Relaxed structures from a DFT study of these cases:
- MoCl5 adsorbed on a full inhibitor layer of butanethiol (bound by BuSH + NH2* → C4H9S* + NH3; 3.4 per nm²) on Si(100)-(2×1), with one NH2 and one H on each dimer, and every NH2 on the same side of the row
- the reaction Si-H* + MoCl5 → Si-Cl* + MoHCl4 at a full inhibitor layer of butanethiol (bound by BuSH + NH2* → C4H9S* + NH3; 3.4 per nm²) on Si(100)-(2×1), with one NH2 and one H on each dimer, and every NH2 on the same side of the row
- the reaction [C4H9S]* + MoCl5 → Cl* + [C4H9S]MoCl4 at a full inhibitor layer of butanethiol (bound by BuSH + NH2* → C4H9S* + NH3; 3.4 per nm²) on Si(100)-(2×1), with one NH2 and one H on each dimer, and every NH2 on the same side of the row
- MoCl5 adsorbed on a full inhibitor layer of butanethiol (bound by BuSH + NH2* → C4H9S* + NH3; 3.4 per nm²), less one molecule per cell, on Si(100)-(2×1), with one NH2 and one H on each dimer, and every NH2 on the same side of the row
- the reaction N-H* + MoCl5 → N-MoCl4* + HCl at a full inhibitor layer of butanethiol (bound by BuSH + NH2* → C4H9S* + NH3; 3.4 per nm²), less one molecule per cell, on Si(100)-(2×1), with one NH2 and one H on each dimer, and every NH2 on the same side of the row
- the reaction Si-H* + MoCl5 → Si-Cl* + MoHCl4 at a full inhibitor layer of butanethiol (bound by BuSH + NH2* → C4H9S* + NH3; 3.4 per nm²), less one molecule per cell, on Si(100)-(2×1), with one NH2 and one H on each dimer, and every NH2 on the same side of the row
- the reaction [C4H9S]* + MoCl5 → Cl* + [C4H9S]MoCl4 at a full inhibitor layer of butanethiol (bound by BuSH + NH2* → C4H9S* + NH3; 3.4 per nm²), less one molecule per cell, on Si(100)-(2×1), with one NH2 and one H on each dimer, and every NH2 on the same side of the row

They can include metastable forms and reference structures, such as a clean host or a free molecule. Learned potentials proposed many of the starting structures, and made any amorphous part.

A slab (C12ClH47S3Si56), relaxed in r2SCAN+rVV10 with the first 32 atoms held:
119
Lattice="10.8715 0 0 0 10.8715 0 0 0 30" pbc="T T F"
H 0.806 0.806 6.005
H 6.239 0.804 6
H 1.912 1.912 6.005
H 7.35 1.914 6
H 3.524 3.524 6.005
H 8.957 3.522 6
H 4.63 4.63 6.005
H 10.068 4.632 6
H 0.804 6.239 6
H 6.242 6.242 6.005
H 7.348 7.348 6.005
H 1.914 7.35 6
H 3.522 8.957 6
H 8.959 8.959 6.005
H 4.632 10.068 6
H 10.066 10.066 6.005
Si 0 0 6.928
Si 5.436 0 6.928
Si 2.718 2.718 6.928
Si 8.154 2.718 6.928
Si 0 5.436 6.928
Si 5.436 5.436 6.928
Si 2.718 8.154 6.928
Si 8.154 8.154 6.928
Si 4.077 1.359 8.287
Si 9.513 1.359 8.287
Si 1.359 4.077 8.287
Si 6.795 4.077 8.287
Si 4.077 6.795 8.287
Si 9.513 6.795 8.287
Si 1.359 9.513 8.287
Si 6.795 9.513 8.287
Si 8.131 0.021 9.637
Si 5.454 2.7 9.645
Si 10.851 2.742 9.645
Si 8.175 5.417 9.646
Si 2.695 5.457 9.642
Si 0.026 8.127 9.644
Si 5.412 8.175 9.644
Si 2.739 10.85 9.645
Si 1.366 1.366 10.924
Si 4.074 4.084 10.927
Si 6.791 6.797 10.925
Si 9.514 9.513 10.911
Si 6.796 1.357 11.069
Si 9.521 4.086 11.081
Si 1.361 6.786 11.084
Si 4.067 9.501 11.081
Si 8.161 8.155 12.235
Si 0.004 10.868 12.225
Si 2.719 2.727 12.255
Si 5.428 5.445 12.251
Si 8.159 2.719 12.457
Si 0.014 5.431 12.498
Si 2.719 8.131 12.491
Si 5.435 10.864 12.458
Si 9.597 1.306 13.701
Si 4.017 1.415 13.713
Si 6.725 4.134 13.703
Si 9.443 6.87 13.731
Si 6.853 9.438 13.711
Si 1.272 9.562 13.715
Si 1.442 4.007 13.772
Si 4.151 6.72 13.774
Si 2.22 0.475 14.898
Si 4.965 3.182 14.935
Si 7.647 5.921 14.913
Si 10.33 8.687 14.944
Si 8.641 10.403 14.891
Si 0.541 2.168 14.954
Si 3.275 4.888 14.995
Si 5.981 7.637 14.971
H 2.535 0.139 16.313
H 5.363 2.822 16.328
H 7.975 5.571 16.321
H 10.45 4.606 16.45
H 2.515 7.489 16.433
H 10.651 8.365 16.36
H 5.285 10.288 16.411
Cl 8.093 0.206 16.789
H 3.869 9.362 16.945
H 9.12 3.582 17.02
H 1.089 6.58 16.962
S 0.354 2.407 17.061
S 3.089 5.235 17.092
S 5.878 8.038 17.067
C 10.153 3.881 17.216
C 2.136 6.794 17.191
C 4.913 9.591 17.169
H 4.491 1.304 17.926
H 9.652 6.455 18.029
H 1.676 9.373 18.003
H 3.158 0.359 18.548
C 10.303 4.482 18.604
C 2.278 7.386 18.585
H 0.37 8.381 18.608
C 5.049 10.196 18.558
C 4.215 0.593 18.711
H 8.375 5.446 18.662
H 6.103 10.418 18.75
H 0.484 4.738 18.765
C 9.427 5.715 18.806
H 3.333 7.615 18.766
C 1.422 8.635 18.773
H 1.995 6.633 19.329
H 4.745 9.46 19.31
H 10.052 3.725 19.356
C 4.388 1.243 20.076
H 5.429 1.528 20.245
H 3.775 2.14 20.165
C 9.615 6.337 20.182
C 1.586 9.25 20.155
H 9.024 7.247 20.293
H 2.63 9.506 20.35
H 0.995 10.162 20.257
H 10.663 6.595 20.354
H 4.099 0.558 20.878
H 1.268 8.555 20.935
H 9.315 5.642 20.97

A slab (C12Cl5H49MoNS3Si56, net moment 1 μB), relaxed in r2SCAN+rVV10 with the first 32 atoms held:
127
Lattice="10.8715 0 0 0 10.8715 0 0 0 30" pbc="T T F"
H 0.806 0.806 6.005
H 6.239 0.804 6
H 1.912 1.912 6.005
H 7.35 1.914 6
H 3.524 3.524 6.005
H 8.957 3.522 6
H 4.63 4.63 6.005
H 10.068 4.632 6
H 0.804 6.239 6
H 6.242 6.242 6.005
H 7.348 7.348 6.005
H 1.914 7.35 6
H 3.522 8.957 6
H 8.959 8.959 6.005
H 4.632 10.068 6
H 10.066 10.066 6.005
Si 0 0 6.928
Si 5.436 0 6.928
Si 2.718 2.718 6.928
Si 8.154 2.718 6.928
Si 0 5.436 6.928
Si 5.436 5.436 6.928
Si 2.718 8.154 6.928
Si 8.154 8.154 6.928
Si 4.077 1.359 8.287
Si 9.513 1.359 8.287
Si 1.359 4.077 8.287
Si 6.795 4.077 8.287
Si 4.077 6.795 8.287
Si 9.513 6.795 8.287
Si 1.359 9.513 8.287
Si 6.795 9.513 8.287
Si 8.138 0.022 9.642
Si 5.465 2.694 9.646
Si 10.844 2.737 9.641
Si 2.697 5.465 9.638
Si 0.02 8.139 9.65
Si 5.409 8.172 9.639
Si 8.174 5.413 9.651
Si 2.738 10.846 9.651
Si 1.338 1.35 10.922
Si 4.084 4.09 10.907
Si 6.786 6.799 10.923
Si 9.514 9.525 10.935
Si 6.811 1.352 11.081
Si 9.511 4.064 11.083
Si 1.366 6.8 11.075
Si 4.08 9.499 11.082
Si 2.712 2.728 12.191
Si 8.139 8.168 12.24
Si 5.441 5.436 12.254
Si -0.001 10.865 12.286
Si 8.17 2.694 12.505
Si 0.005 5.437 12.458
Si 2.722 8.146 12.498
Si 5.459 10.85 12.468
Si 3.997 1.413 13.63
Si 1.432 4.006 13.689
Si 6.738 4.134 13.729
Si 9.434 6.864 13.681
Si 9.61 1.295 13.805
Si 4.16 6.726 13.755
Si 6.875 9.442 13.774
Si 1.3 9.573 13.763
Si 2.241 0.536 14.901
Si 4.916 3.173 14.86
Si 3.256 4.877 14.928
Si 7.694 5.911 14.94
Si 0.552 2.257 14.995
Si 5.986 7.606 15
Si 10.377 8.602 14.952
Si 8.688 10.341 15.03
H 7.277 2.064 16.081
H 2.735 0.259 16.269
H 5.153 2.769 16.272
H 8.122 5.562 16.323
H 10.723 8.057 16.281
N 0.187 2.875 16.559
H 0.933 6.17 16.624
H 4.992 10.152 16.602
H 0.853 3.56 16.908
H 2.279 7.298 16.881
H 3.6 9.084 16.871
C 7.74 1.822 17.042
S 3.009 5.013 17.04
H 8.723 2.293 17.083
S 5.697 7.896 17.089
S 7.962 10.87 17.068
C 1.807 6.383 17.248
C 4.594 9.354 17.236
H 10.862 2.216 17.306
H 6.456 4.225 17.461
Cl 0.406 10.369 17.476
H 5.85 1.848 18.067
C 6.862 2.239 18.21
H 3.944 0.928 18.252
Cl 9.015 8.082 18.349
C 6.822 3.755 18.381
H 7.843 4.125 18.531
H 10.554 5.239 18.525
C 1.404 6.506 18.708
C 4.565 9.782 18.695
H 2.638 10.745 18.747
H 0.851 7.444 18.819
C 3.68 0.126 18.953
H 5.589 9.999 19.013
H 7.24 1.792 19.132
H 1.105 4.412 19.141
Mo 9.545 10.208 19.064
C 0.54 5.35 19.201
H 2.301 6.603 19.33
H 4.221 8.945 19.313
H 4.914 3.807 19.404
Cl 9.922 1.613 19.489
C 5.937 4.164 19.549
H 5.9 5.25 19.651
C 3.813 0.628 20.384
H 6.31 3.746 20.486
Cl 7.761 10.235 20.512
H 4.842 0.921 20.606
H 3.167 1.49 20.562
C 0.047 5.559 20.625
H 10.317 6.467 20.699
Cl 0.177 9.562 20.669
H 10.309 4.718 20.958
H 3.527 10.721 21.095
H 0.885 5.66 21.319

A slab (C12Cl5H49MoNS3Si56, net moment 1 μB), relaxed in r2SCAN+rVV10 with the first 32 atoms held:
127
Lattice="10.8715 0 0 0 10.8715 0 0 0 30" pbc="T T F"
H 0.806 0.806 6.005
H 6.239 0.804 6
H 1.912 1.912 6.005
H 7.35 1.914 6
H 3.524 3.524 6.005
H 8.957 3.522 6
H 4.63 4.63 6.005
H 10.068 4.632 6
H 0.804 6.239 6
H 6.242 6.242 6.005
H 7.348 7.348 6.005
H 1.914 7.35 6
H 3.522 8.957 6
H 8.959 8.959 6.005
H 4.632 10.068 6
H 10.066 10.066 6.005
Si 0 0 6.928
Si 5.436 0 6.928
Si 2.718 2.718 6.928
Si 8.154 2.718 6.928
Si 0 5.436 6.928
Si 5.436 5.436 6.928
Si 2.718 8.154 6.928
Si 8.154 8.154 6.928
Si 4.077 1.359 8.287
Si 9.513 1.359 8.287
Si 1.359 4.077 8.287
Si 6.795 4.077 8.287
Si 4.077 6.795 8.287
Si 9.513 6.795 8.287
Si 1.359 9.513 8.287
Si 6.795 9.513 8.287
Si 8.136 0.022 9.641
Si 5.462 2.695 9.648
Si 10.844 2.74 9.639
Si 8.173 5.414 9.65
Si 2.697 5.462 9.639
Si 0.02 8.137 9.65
Si 5.411 8.173 9.64
Si 2.74 10.847 9.649
Si 1.342 1.356 10.915
Si 4.079 4.087 10.915
Si 6.786 6.798 10.925
Si 9.51 9.523 10.931
Si 6.806 1.351 11.081
Si 9.512 4.069 11.082
Si 1.366 6.796 11.077
Si 4.082 9.501 11.082
Si 2.707 2.725 12.206
Si 8.14 8.165 12.243
Si 5.436 5.439 12.256
Si 0.001 10.87 12.266
Si 8.165 2.701 12.495
Si 0.005 5.436 12.465
Si 2.728 8.144 12.492
Si 5.457 10.85 12.475
Si 3.997 1.412 13.648
Si 1.427 4.005 13.709
Si 6.736 4.138 13.726
Si 9.441 6.87 13.691
Si 1.303 9.578 13.738
Si 9.612 1.302 13.778
Si 4.158 6.727 13.763
Si 6.877 9.439 13.776
Si 2.231 0.524 14.902
Si 4.914 3.184 14.865
Si 3.248 4.884 14.943
Si 7.696 5.911 14.939
Si 10.39 8.623 14.941
Si 0.546 2.238 14.996
Si 5.986 7.604 15.012
Si 8.699 10.356 15
H 7.359 2.13 16.048
H 2.673 0.236 16.288
H 5.162 2.786 16.274
H 8.125 5.547 16.318
H 10.783 8.139 16.279
H 3.751 9.22 16.546
N 0.183 2.766 16.595
H 0.925 6.196 16.563
S 7.965 0.033 17.017
C 7.774 1.863 17.024
H 0.811 3.475 16.962
H 2.253 7.304 16.967
H 5.167 10.165 17.038
H 8.762 2.315 17.117
S 2.969 5.009 17.055
S 5.641 7.82 17.104
H 0.058 2.051 17.306
C 1.756 6.373 17.254
C 4.56 9.289 17.276
H 6.477 4.281 17.443
Cl 0.469 10.243 17.81
H 5.836 1.913 17.959
C 6.849 2.277 18.158
Cl 8.891 8.052 18.164
H 10.44 5.15 18.314
H 3.165 0.456 18.405
C 6.833 3.789 18.356
H 7.858 4.142 18.518
C 1.251 6.431 18.688
C 4.022 9.366 18.705
H 0.692 7.366 18.796
H 3.097 8.788 18.782
H 7.168 1.804 19.089
H 0.935 4.329 19.056
C 0.355 5.259 19.073
Mo 9.356 10.098 19.104
C 3.78 10.807 19.148
H 4.746 0.449 19.177
H 4.924 3.844 19.38
H 2.101 6.5 19.376
H 4.739 8.909 19.394
C 5.949 4.193 19.528
Cl 9.756 1.462 19.609
H 5.919 5.278 19.641
Cl 7.337 10.127 20.229
C 10.591 5.435 20.445
C 3.111 0.013 20.511
H 6.32 3.762 20.461
H 9.953 6.322 20.467
H 2.119 10.431 20.481
H 9.98 4.57 20.71
H 2.997 1.048 20.838
Cl 10.472 9.265 20.91
H 0.481 5.556 21.218
H 3.7 10.358 21.266

A slab (C12Cl5H49MoNS3Si56, net moment 1 μB), relaxed in r2SCAN+rVV10 with the first 32 atoms held:
127
Lattice="10.8715 0 0 0 10.8715 0 0 0 30" pbc="T T F"
H 0.806 0.806 6.005
H 6.239 0.804 6
H 1.912 1.912 6.005
H 7.35 1.914 6
H 3.524 3.524 6.005
H 8.957 3.522 6
H 4.63 4.63 6.005
H 10.068 4.632 6
H 0.804 6.239 6
H 6.242 6.242 6.005
H 7.348 7.348 6.005
H 1.914 7.35 6
H 3.522 8.957 6
H 8.959 8.959 6.005
H 4.632 10.068 6
H 10.066 10.066 6.005
Si 0 0 6.928
Si 5.436 0 6.928
Si 2.718 2.718 6.928
Si 8.154 2.718 6.928
Si 0 5.436 6.928
Si 5.436 5.436 6.928
Si 2.718 8.154 6.928
Si 8.154 8.154 6.928
Si 4.077 1.359 8.287
Si 9.513 1.359 8.287
Si 1.359 4.077 8.287
Si 6.795 4.077 8.287
Si 4.077 6.795 8.287
Si 9.513 6.795 8.287
Si 1.359 9.513 8.287
Si 6.795 9.513 8.287
Si 8.137 0.022 9.641
Si 5.463 2.694 9.647
Si 10.844 2.74 9.639
Si 8.173 5.414 9.65
Si 2.698 5.462 9.638
Si 0.02 8.137 9.649
Si 5.411 8.173 9.64
Si 2.74 10.847 9.649
Si 1.342 1.354 10.915
Si 4.08 4.086 10.912
Si 6.786 6.799 10.925
Si 9.511 9.523 10.932
Si 6.807 1.351 11.081
Si 9.511 4.069 11.082
Si 1.366 6.796 11.076
Si 4.082 9.501 11.082
Si 2.709 2.724 12.202
Si 8.14 8.168 12.243
Si 5.436 5.437 12.253
Si 0.003 10.869 12.268
Si 8.166 2.699 12.495
Si 0.005 5.437 12.463
Si 2.726 8.143 12.492
Si 5.458 10.85 12.474
Si 3.998 1.412 13.646
Si 1.428 4.003 13.703
Si 6.736 4.137 13.724
Si 9.443 6.873 13.689
Si 1.303 9.578 13.742
Si 9.611 1.299 13.778
Si 4.156 6.724 13.758
Si 6.877 9.442 13.778
Si 2.236 0.523 14.903
Si 4.914 3.184 14.865
Si 3.246 4.882 14.94
Si 7.697 5.912 14.931
Si 10.386 8.627 14.943
Si 0.548 2.236 14.99
Si 5.984 7.602 15.001
Si 8.694 10.36 15.005
H 7.342 2.127 16.037
H 2.688 0.237 16.287
H 5.161 2.788 16.274
H 8.127 5.558 16.312
H 10.772 8.142 16.283
H 0.941 6.23 16.536
N 0.183 2.774 16.586
H 3.736 9.207 16.619
H 0.82 3.476 16.95
S 7.959 0.042 17.024
C 7.772 1.871 17.009
H 2.28 7.314 16.964
H 5.185 10.144 17.033
H 8.76 2.326 17.081
S 2.956 5.01 17.051
S 5.638 7.792 17.097
C 1.763 6.39 17.24
H 0.055 2.059 17.296
C 4.582 9.273 17.306
H 6.512 4.3 17.424
Cl 0.507 10.214 17.829
H 5.844 1.945 17.961
C 6.862 2.299 18.151
Cl 8.872 8.106 18.159
C 6.863 3.812 18.34
H 10.393 5.225 18.269
H 3.079 0.357 18.479
H 7.893 4.153 18.497
C 1.237 6.453 18.666
H 0.702 7.403 18.77
C 4.122 9.359 18.759
H 3.248 8.716 18.907
H 0.859 4.357 19.007
C 0.306 5.303 19.032
H 4.716 0.511 19.109
H 7.182 1.825 19.081
Mo 9.386 10.115 19.124
C 3.799 10.79 19.177
H 4.954 3.913 19.358
H 2.078 6.497 19.368
H 4.912 8.977 19.414
C 5.987 4.236 19.51
Cl 9.777 1.486 19.552
H 5.983 5.321 19.623
Cl 7.392 10.18 20.304
H 6.344 3.796 20.444
C 10.544 5.479 20.405
H 9.942 6.39 20.442
C 3.246 10.857 20.593
H 9.897 4.635 20.652
H 2.314 10.295 20.672
H 3.041 1.016 20.89
Cl 10.505 9.29 20.924
H 0.435 5.555 21.182
H 3.958 10.437 21.308

A slab (C12H49NS3Si56), relaxed in r2SCAN+rVV10 with the first 32 atoms held:
121
Lattice="10.8715 0 0 0 10.8715 0 0 0 27.5" pbc="T T F"
H 0.806 0.806 6.005
H 6.239 0.804 6
H 1.912 1.912 6.005
H 7.35 1.914 6
H 3.524 3.524 6.005
H 8.957 3.522 6
H 4.63 4.63 6.005
H 10.068 4.632 6
H 0.804 6.239 6
H 6.242 6.242 6.005
H 7.348 7.348 6.005
H 1.914 7.35 6
H 3.522 8.957 6
H 8.959 8.959 6.005
H 4.632 10.068 6
H 10.066 10.066 6.005
Si 0 0 6.928
Si 5.436 0 6.928
Si 2.718 2.718 6.928
Si 8.154 2.718 6.928
Si 0 5.436 6.928
Si 5.436 5.436 6.928
Si 2.718 8.154 6.928
Si 8.154 8.154 6.928
Si 4.077 1.359 8.287
Si 9.513 1.359 8.287
Si 1.359 4.077 8.287
Si 6.795 4.077 8.287
Si 4.077 6.795 8.287
Si 9.513 6.795 8.287
Si 1.359 9.513 8.287
Si 6.795 9.513 8.287
Si 8.129 0.022 9.643
Si 5.457 2.695 9.647
Si 10.848 2.742 9.638
Si 8.171 5.421 9.648
Si 2.697 5.456 9.644
Si 0.02 8.134 9.649
Si 5.415 8.174 9.643
Si 2.747 10.843 9.643
Si 1.364 1.359 10.903
Si 4.08 4.081 10.928
Si 6.791 6.804 10.936
Si 9.504 9.515 10.928
Si 6.792 1.35 11.082
Si 9.512 4.08 11.071
Si 1.363 6.794 11.079
Si 4.082 9.501 11.085
Si 0.01 0.004 12.221
Si 2.72 2.708 12.229
Si 5.435 5.44 12.257
Si 8.146 8.165 12.266
Si 8.157 2.715 12.461
Si 0.004 5.433 12.469
Si 2.73 8.136 12.487
Si 5.443 10.852 12.489
Si 9.609 1.314 13.701
Si 3.995 1.401 13.712
Si 1.436 4.004 13.709
Si 6.736 4.136 13.719
Si 9.441 6.852 13.722
Si 1.295 9.582 13.7
Si 4.165 6.729 13.773
Si 6.87 9.452 13.79
Si 2.176 0.513 14.912
Si 4.935 3.191 14.899
Si 3.25 4.881 14.938
Si 7.664 5.914 14.947
Si 10.365 8.666 14.896
Si 8.721 10.392 14.933
Si 0.493 2.253 14.964
Si 5.976 7.63 15.01
H 1.491 6.89 16.094
H 2.507 0.117 16.312
H 5.251 2.858 16.316
H 8.051 5.546 16.34
H 10.673 8.381 16.324
H 4.895 10.149 16.265
H 8.292 2.298 16.464
N 0.038 2.807 16.538
H 6.784 1.423 16.799
H 0.681 3.457 16.977
S 2.863 5.146 17.035
C 2.078 6.806 17.012
H 2.897 7.529 16.971
S 8.709 10.854 17.037
C 7.811 1.579 17.134
S 5.633 7.986 17.1
H 10.605 2.102 17.199
H 10.409 6.1 17.196
C 5.24 9.776 17.234
H 6.179 10.273 17.481
H 3.998 1.204 17.636
H 3.229 9.625 17.98
H 7.6 4.155 18.068
C 10.79 6.179 18.221
C 1.183 7.037 18.216
H 0.895 8.096 18.201
C 4.191 10.036 18.303
H 6.089 3.328 18.378
H 0.166 5.158 18.528
C 4.047 0.659 18.586
C 7.837 2.082 18.569
C 7.124 3.42 18.725
H 9.416 7.752 18.792
H 1.906 0.667 18.891
H 8.878 2.181 18.902
H 4.949 1.018 19.094
H 8.805 6.13 19.105
C 9.703 6.749 19.12
H 1.752 6.892 19.141
H 7.377 1.333 19.225
H 4.46 9.507 19.225
C 2.812 0.982 19.416
H 2.732 2.053 19.61
C 7.138 3.92 20.163
H 6.643 4.889 20.247
H 10.043 6.821 20.157
H 2.835 0.464 20.378
H 8.161 4.035 20.529
H 6.624 3.221 20.827

A slab (C12H49NS3Si56), relaxed in r2SCAN+rVV10 with the first 32 atoms held:
121
Lattice="10.8715 0 0 0 10.8715 0 0 0 27.5" pbc="T T F"
H 0.806 0.806 6.005
H 6.239 0.804 6
H 1.912 1.912 6.005
H 7.35 1.914 6
H 3.524 3.524 6.005
H 8.957 3.522 6
H 4.63 4.63 6.005
H 10.068 4.632 6
H 0.804 6.239 6
H 6.242 6.242 6.005
H 7.348 7.348 6.005
H 1.914 7.35 6
H 3.522 8.957 6
H 8.959 8.959 6.005
H 4.632 10.068 6
H 10.066 10.066 6.005
Si 0 0 6.928
Si 5.436 0 6.928
Si 2.718 2.718 6.928
Si 8.154 2.718 6.928
Si 0 5.436 6.928
Si 5.436 5.436 6.928
Si 2.718 8.154 6.928
Si 8.154 8.154 6.928
Si 4.077 1.359 8.287
Si 9.513 1.359 8.287
Si 1.359 4.077 8.287
Si 6.795 4.077 8.287
Si 4.077 6.795 8.287
Si 9.513 6.795 8.287
Si 1.359 9.513 8.287
Si 6.795 9.513 8.287
Si 8.13 0.021 9.641
Si 5.456 2.697 9.647
Si 10.848 2.742 9.639
Si 8.17 5.42 9.648
Si 2.698 5.458 9.644
Si 0.023 8.133 9.647
Si 5.414 8.174 9.644
Si 2.745 10.843 9.644
Si 1.362 1.36 10.907
Si 4.079 4.082 10.928
Si 6.79 6.803 10.937
Si 9.509 9.515 10.923
Si 6.789 1.347 11.078
Si 9.511 4.079 11.072
Si 1.368 6.798 11.079
Si 4.08 9.501 11.086
Si 0.008 0.003 12.226
Si 2.72 2.71 12.23
Si 5.431 5.441 12.262
Si 8.152 8.165 12.257
Si 8.153 2.709 12.458
Si 0.008 5.435 12.462
Si 2.731 8.141 12.496
Si 5.441 10.852 12.487
Si 9.598 1.306 13.704
Si 3.994 1.403 13.713
Si 1.432 4.008 13.707
Si 6.731 4.127 13.715
Si 9.452 6.857 13.713
Si 1.294 9.588 13.711
Si 4.161 6.728 13.786
Si 6.872 9.447 13.776
Si 2.17 0.533 14.916
Si 4.926 3.196 14.902
Si 3.237 4.885 14.949
Si 7.686 5.896 14.927
Si 10.364 8.667 14.905
Si 8.705 10.386 14.944
Si 0.477 2.26 14.955
Si 6.006 7.607 14.989
H 1.71 7.061 16.175
H 2.497 0.174 16.327
H 5.236 2.863 16.319
H 8.071 5.538 16.323
H 10.69 8.37 16.326
H 8.22 2.273 16.43
N 0.002 2.805 16.526
H 5.609 10.298 16.543
H 6.713 1.426 16.822
H 4.027 9.532 16.757
H 0.636 3.456 16.978
S 8.619 10.836 17.048
C 7.748 1.576 17.129
S 2.857 5.125 17.053
H 10.521 6.124 17.065
C 2.194 6.837 17.129
S 5.834 7.962 17.093
H 10.559 2.097 17.178
H 3.06 7.492 17.242
C 5.036 9.607 17.169
H 7.483 4.159 17.971
H 4.759 1.288 18.069
C 10.796 6.192 18.124
C 1.199 7.023 18.263
H 0.933 8.088 18.275
H 3.26 0.467 18.427
H 6.025 3.315 18.442
H 0.117 5.164 18.447
C 7.816 2.118 18.549
H 9.398 7.787 18.567
C 5.003 10.09 18.611
C 7.082 3.446 18.699
C 4.3 0.565 18.753
H 8.866 2.248 18.838
H 8.73 6.175 18.803
C 9.633 6.777 18.913
H 6.032 10.159 18.983
H 7.397 1.379 19.241
H 1.684 6.82 19.224
H 4.497 9.342 19.233
H 9.868 6.836 19.98
C 7.199 4.019 20.104
C 4.344 1.103 20.176
H 3.862 2.079 20.244
H 6.686 4.979 20.18
H 8.245 4.177 20.378
H 5.374 1.214 20.523
H 6.76 3.344 20.842
H 3.835 0.427 20.867

A slab (C12Cl5H49MoNS3Si56, net moment 1 μB), relaxed in r2SCAN+rVV10 with the first 32 atoms held:
127
Lattice="10.8715 0 0 0 10.8715 0 0 0 30" pbc="T T F"
H 0.806 0.806 6.005
H 6.239 0.804 6
H 1.912 1.912 6.005
H 7.35 1.914 6
H 3.524 3.524 6.005
H 8.957 3.522 6
H 4.63 4.63 6.005
H 10.068 4.632 6
H 0.804 6.239 6
H 6.242 6.242 6.005
H 7.348 7.348 6.005
H 1.914 7.35 6
H 3.522 8.957 6
H 8.959 8.959 6.005
H 4.632 10.068 6
H 10.066 10.066 6.005
Si 0 0 6.928
Si 5.436 0 6.928
Si 2.718 2.718 6.928
Si 8.154 2.718 6.928
Si 0 5.436 6.928
Si 5.436 5.436 6.928
Si 2.718 8.154 6.928
Si 8.154 8.154 6.928
Si 4.077 1.359 8.287
Si 9.513 1.359 8.287
Si 1.359 4.077 8.287
Si 6.795 4.077 8.287
Si 4.077 6.795 8.287
Si 9.513 6.795 8.287
Si 1.359 9.513 8.287
Si 6.795 9.513 8.287
Si 8.13 0.018 9.638
Si 10.854 2.743 9.639
Si 2.696 5.449 9.64
Si 8.175 5.418 9.646
Si 5.41 8.183 9.637
Si 2.739 10.852 9.643
Si 5.459 2.694 9.652
Si 0.023 8.129 9.652
Si 1.363 1.367 10.921
Si 4.068 4.073 10.93
Si 6.795 6.814 10.914
Si 9.507 9.518 10.923
Si 6.799 1.344 11.081
Si 9.525 4.082 11.073
Si 1.361 6.771 11.08
Si 4.074 9.512 11.079
Si 10.869 0.015 12.231
Si 5.428 5.457 12.22
Si 2.722 2.703 12.267
Si 8.154 8.16 12.251
Si 8.179 2.707 12.453
Si 0.011 5.418 12.501
Si 2.714 8.138 12.463
Si 5.435 10.859 12.487
Si 6.734 4.139 13.643
Si 9.602 1.306 13.746
Si 4.166 6.757 13.742
Si 9.443 6.858 13.729
Si 1.27 9.562 13.678
Si 4.008 1.4 13.752
Si 1.418 3.964 13.779
Si 6.866 9.448 13.752
Si 2.23 0.404 14.946
Si 4.972 3.23 14.886
Si 3.268 4.914 14.894
Si 7.658 5.879 14.898
Si 10.342 8.682 14.915
Si 0.553 2.123 15.044
Si 6.017 7.608 14.966
Si 8.668 10.388 14.951
H 5.409 2.992 16.277
H 7.937 5.486 16.306
H 10.683 8.417 16.339
H 2.568 10.746 16.294
Cl 10.808 5.515 16.408
H 1.631 7.333 16.426
H 3.375 7.667 16.508
H 7.929 2.239 16.56
H 6.494 1.238 16.748
N 0.105 2.555 16.696
H 9.97 2.625 16.843
H 5.755 10.197 16.855
S 2.997 5.432 17.044
C 2.533 7.2 17.02
H 4.171 9.438 17.04
S 8.503 10.795 17.045
S 5.977 7.822 17.09
C 7.482 1.441 17.168
Cl 2.835 2.51 17.244
C 5.197 9.442 17.411
Mo 1.018 3.95 17.755
H 0.327 0.949 18.069
H 7.069 3.944 18.208
H 5.582 3.037 18.423
C 2.386 7.723 18.441
H 2.486 8.813 18.4
C 7.378 1.856 18.629
H 0.247 7.893 18.609
H 4.791 0.954 18.732
C 6.6 3.156 18.809
C 5.224 9.722 18.906
H 3.376 10.822 18.874
H 8.383 1.966 19.044
Cl 9.946 4.014 19.014
H 3.223 7.354 19.044
Cl 0.583 0.178 19.082
H 0.859 6.32 19.062
C 1.07 7.393 19.129
H 6.9 1.055 19.198
H 6.262 9.843 19.231
C 4.394 0.079 19.255
H 4.832 8.855 19.447
Cl 2.058 3.963 19.845
C 6.534 3.591 20.267
H 5.982 4.525 20.37
C 1.093 7.776 20.599
H 7.534 3.74 20.678
H 1.343 8.832 20.727
C 4.339 0.345 20.751
H 6.029 2.838 20.876
H 3.751 1.238 20.968
H 1.84 7.188 21.138
H 0.125 7.601 21.07
H 5.34 0.485 21.166
H 3.88 10.376 21.277
